3C-silicon carbide, phosphorus replacing silicon complexed with a vacant silicon site, 3C polytype, charge 0, spin 3/2, about Cs symmetry, nucleus: Si with 4 C at 1.84 to 1.90 Å, 1.84 Å from the atom with the most spin, mean of 2 alike; r2SCAN on HSE06 geometries (remark: the isotropic part lacks core polarization); isotropic hyperfine interaction with the ²⁹Si nucleus 9.94 MHz; axial component b of the ²⁹Si hyperfine tensor (A∥ = a + 2b) 0.16 MHz
Co (P63/mmc), cleavage through a sheet of interstitial B in the (0001) plane, 4.78 B per nm² or 1 per 4 primitive cells of the plane, neutral cell, cut between atomic planes 1.98 Å apart; PBEsol; traction at a rigid opening displacement of 2.2 Å 5.99 GPa